DFT results

UppASD on a fit to orders in HSE06 run on SrLaFeO4 (strontium lanthanum iron oxide) [I4mm] finished: Néel temperature TN adopted in atomistic spin dynamics (ASD) = 405 K, frequency of the highest-energy spin-wave excitations at 300 K = 16.7 THz, linewidth of the highest-frequency magnons at 300 K = 2.2 THz
UppASD on a fit to orders in HSE06 run on brownmillerite (Ca2FeAlO5) finished: Néel temperature TN adopted in atomistic spin dynamics (ASD) = 520 K, frequency of the highest-energy spin-wave excitations at 300 K = 15.9 THz, linewidth of the highest-frequency magnons at 300 K = 1.5 THz